Calculated properties

According to r²SCAN, a neutral carbon vacancy (next to 2 Ta and 4 Ti) in TaTi3C4 (Cmmm) (32-atom cell, from the pure elements) has a defect formation energy of 1.10 eV. At the DFT-LDA level, a neutral cesium vacancy in Cs2K2HgAs2 (R-3m) (28-atom cell, from the pure elements) (remark: doubtful: it includes the strain energy of another functional's geometry) shows a defect formation energy of 1.76 eV. According to GGA-PBEsol, InBiTe2(11-20) surface (R3m) (11.0 Å film) has a surface energy of 0.34 J/m². According to r²SCAN, V2Al2B (Amm2) has an avg. distance from Al to its 2 NNs of 2.414 Å. At the WC level, Pt3Sn4(001) surface (C2/m) (16.2 Å film) (remark: doubtful: it includes the strain energy of another functional's geometry) shows a surface energy of 0.91 J/m². According to GGA-PBEsol, Ag9Zn2Ga (P4/mmm) has a density of electronic states g(E) within roughly 0.4 eV on either side of the Fermi level of 0.301 states/eV per atom. At the HISS level, CaPtPdGa2 (I-4m2) shows a density of electronic states g(E) within roughly 0.4 eV on either side of the Fermi level of 0.393 states/eV per atom. According to DFT-LDA, a substitutional tellurium impurity at the selenium site (site 1 of 3) in Nb2Mo2S5Se3 (P1) (1 in 6) (remark: doubtful: it includes the strain energy of another functional's geometry) has a substitutional energy of 0.74 eV. According to rev-vdW-DF2, the (110) surface of NaAlSe2 (I-42d) (4.7 Å film) has an ionization potential (IP) of 5.63 eV. At the HSE level, LaOs2Ga2C (P4/mmm) shows a density of electronic states g(E) within roughly 0.4 eV on either side of the Fermi level of 0.387 states/eV per atom. According to EAM (force field), the (10-10) surface of TiCoAl (P63/mmc) (7.2 Å film) has a surface energy of 1.63 J/m². At the HSEsol level, CuTa2O6(100) surface (Imm2) (8.5 Å film) shows a CBM depth below vacuum of 5.32 eV. According to HSE06+D3(BJ), a 2D sheet of BiSbSe3 (Pmn2_1) (2 layers) has an electron band mass of 0.19 mₑ. At the MACE-MPA-0 (machine-learned potential) level, a substitutional magnesium impurity at the lithium site in LiInP2O7 (P2_1) (1 in 6) (remark: doubtful: the cell isn't fully relaxed) shows a substitutional energy of -0.96 eV. At the HISS level, Co2Al3(101) surface (I4/mmm) (8.6 Å film) shows a computed bandgap of 0.00 eV. According to optPBE-vdW, WCoPt2 (Cmcm) has a R(589 nm) of 64.21 %, a refractive index at a wavelength of 589 nm of 4.652, an optical constant k at λ = 589 nm of 4.478, a refractive index at a wavelength of 193 nm of 1.323 and an optical constant k at λ = 193 nm of 2.232. At the HSE level, CoNiCu4(11-20) surface (P3m1) (3.7 Å film) shows a work function φ of 4.29 eV. According to r2SCAN+rVV10, Hf2ZrRu3Co3Al3 (Imm2) has an enthalpy of formation of -0.66 eV/atom. According to PET-OMat-S (machine-learned potential), the (110) surface of CaC4O4 (I41/amd) (9.7 Å film) has a surface energy of 0.34 J/m². According to r2SCAN+rVV10, a 2D sheet of Sn3Ge2S2Se8 (Cm) (1 layer) (remark: doubtful) has a CBM depth below vacuum of 5.55 eV. According to GGA-PBEsol, TaNb3N4 (Imm2) has an enthalpy of formation of -1.38 eV/atom. According to GGA-PBEsol, a neutral aluminum vacancy (site 2 of 2) in Ga4Al2PAs5 (R3) (48-atom cell) (remark: doubtful: the moment doesn't fit the electron count, so bands are partly filled on this k-mesh) has a net spin magnetization integrated over the cell of 0.506 μB and a highest spin moment of any atom of 0.057 μB. According to GGA-PBEsol, the (100) surface of LaFeSn3 (I4mm) (9.3 Å film) has a surface energy of 0.97 J/m². According to TASK, the (100) surface of Al6PAs5 (C2) (6.0 Å film) has an ionization potential (IP) of 5.75 eV. According to HSE, a substitutional bromine impurity at the fluorine site in PdPbF6 (R-3) (1 in 24) has a substitutional energy of 1.81 eV. At the HSE level, a neutral tantalum vacancy in Ta2WV3C6 (C2/m) (24-atom cell) shows a density of electronic states g(E) within roughly 0.4 eV on either side of the Fermi level of 0.294 states/eV per atom. At the r²SCAN level, Cs2OsCl5Br(100) surface (I4mm) (14.6 Å film) shows an ionization potential (IP) of 5.42 eV. At the r2SCAN+D4 level, Au5Ag6Zn(001) surface (Immm) (18.1 Å film) shows a work function φ of 4.55 eV. At the r2SCAN+rVV10 level, a substitutional phosphorus impurity at the tellurium site (site 3 of 4) in GeBi4Te7 (P-3m1) (1 in 21) shows a computed width of the largest electronic gap close to E_F of 0.591 eV and a computed highest occupied to lowest unoccupied eigenvalue gap of 0.000 eV. Experimentally, undoped GeBi4Te7 (P-3m1) has a band gap of 0.21 eV (electrical resistivity). At the HISS level, Mn3Cu4Ge2(10-10) surface (P-62m) (6.0 Å film) shows a density of electronic states g(E) within roughly 0.2 eV on either side of the Fermi level of 0.328 states/eV per atom, an electron spin polarization in an energy window around E_F of -25.51 % and a highest spin moment of any atom of 4.406 μB. According to DFT-LDA, a substitutional aluminum impurity at the tin site in SnGeO4 (Cmmm) (25% Al) (remark: doubtful) has a net spin magnetization integrated over the cell of 0.173 μB and a highest spin moment of any atom of 0.021 μB. At the GGA-PBEsol level, MgZrRhZn(110) surface (F-43m) (6.8 Å film) shows a density of electronic states g(E) within roughly 0.2 eV on either side of the Fermi level of 0.793 states/eV per atom.